Calculated properties

Nb2MoWSe8 (Pm), +2% biaxial strain in the (001) plane; rev-vdW-DF2; DOS within ~0.4 eV of E_F 0.424 states/eV per atom; E_strain 9.376 meV atom⁻¹; mean in-plane stress (negative in compression) 3.693 GPa